Simulation summary

At the r2SCAN+rVV10 level, C26H28N6 (space group #2) shows an elastic stiffness C11 of 26.6 GPa, an elastic stiffness C12 of 4.2 GPa, an elastic stiffness C13 of 4.9 GPa, an elastic stiffness C22 of 20.0 GPa, an elastic stiffness C23 of 12.8 GPa and an elastic stiffness C33 of 18.6 GPa.
At the DFT (r2SCAN) level, GaAl2B28 (space group P1) shows an elastic stiffness C24 of 58.4 GPa, an elastic stiffness C25 of 7.4 GPa, an elastic stiffness C26 of 24.6 GPa, an elastic stiffness C34 of 18.6 GPa, an elastic stiffness C35 of -36.5 GPa and an elastic stiffness C36 of 6.0 GPa.